## Ba4Cl4Si in C2/m
PET-MAD-S 1.6+D3(BJ) (machine-learned potential) results
atomic volume: 39.3 A^3/atom

## SiSn5 in Cmc21
HSE06 results
atomic volume: 34.9 A^3/atom

## BaO8PbSrV2 in R3m
PBEsol results
atomic volume: 14.7 A^3/atom

## CoFeMn2 in R3m
PBEsol results
atomic volume: 10.2 A^3/atom

## Ta3WMn2 in P4/mmm
PBEsol results
atomic volume: 14.8 A^3/atom

## Sc4C2SbAs in Amm2
PBEsol results
atomic volume: 16.7 A^3/atom

## ordered Ta0.5Nb0.5W in P4mm
PBEsol results
atomic volume: 16.5 A^3/atom

## LiO6RuSr2 in I4/m
PBEsol results
remark: doubtful
atomic volume: 11.7 A^3/atom

## Ho2PdZn in P4/mmm
SevenNet-l3i5 (machine-learned potential) results
atomic volume: 22.0 A^3/atom

## BeSiP2 in I-42d
r2SCAN results
atomic volume: 16.7 A^3/atom

## TaCo6Si6 in P6/mmm
PBEsol results
atomic volume: 11.4 A^3/atom

## AlMo5 in C2/m
HISS results
atomic volume: 15.2 A^3/atom

## Ca2Pb4SSe3Te2 in Pmmm
HSE06 results
atomic volume: 30.0 A^3/atom

## As2SbSc4Se in P2/m
PET-MAD-S 1.6 (machine-learned potential) results
atomic volume: 21.8 A^3/atom

## Li3Ca3Zn5Sn in Imm2
HSE06 results
atomic volume: 21.7 A^3/atom

## CsHO in Pnma
SevenNet-l3i5 (machine-learned potential) results
atomic volume: 20.8 A^3/atom

## ordered Sn0.5Ge0.5Se2 in P21/m
r2SCAN+D3(BJ) results
atomic volume: 24.5 A^3/atom

## Ag2SnZr in Fm-3m
mBEEF results
atomic volume: 19.4 A^3/atom

## Ag2BaGa4Pd in R-3m
MACE-MPA-0 (machine-learned potential) results
atomic volume: 21.2 A^3/atom

## Ag4In in I4/m
PET-OMat-S (machine-learned potential) results
atomic volume: 18.8 A^3/atom

## C4Cu4N4S3Se in Cm
PBEsol results
atomic volume: 17.2 A^3/atom

## MgSc2B6 in P6/mmm
HSE06 results
atomic volume: 9.8 A^3/atom

## ordered SnTe0.5Se0.5 in P4/mmm
SevenNet-l3i5 (machine-learned potential) results
atomic volume: 30.3 A^3/atom

## Ir6NiPdPt4 in P-1
PBEsol results
atomic volume: 14.1 A^3/atom